First-principles data

compound, symmetry, case, theory, volume per atom [Å^3/atom]
monoclinic Nb2VN3, Cm, -1.2% [100] uniaxial strain, PBEsol, 10
cubic Na6Bi2SC4O16, Fd-3, -, PBEsol, 13
CrMoO6, P4/mmm, at 2.5 GPa, PBEsol, 12
cubic TaMoNiAl, F-43m, -, EAM (force field), 16